Calculated properties

Calculations on adsorbed H2O on a molybdenum (110) surface already covered with 1.7 ethylbenzene molecules per square nanometer (1.75 nm² cell, PhEt: ethylbenzene) with r²SCAN+rVV10//rev-vdW-DF2 (remark: the same calculation in rev-vdW-DF2 missed its lab check on clean surfaces; the search may have missed a lower arrangement of the layer) yield a ΔE_ads (negative for stable adsorption) of -0.65 eV. With optB88-vdW//rev-vdW-DF2, we obtain for NO on the Ru(0001) surface at a trimethylenemethane precoverage of 2.9 nm⁻² (1.02 nm² cell, tmm: trimethylenemethane) (remark: the same calculation in rev-vdW-DF2 missed its lab check on clean surfaces) a ΔE_ads (negative for stable adsorption) of -2.75 eV and a weakening of adsorption relative to the clean surface (positive if weaker) of 0.04 eV.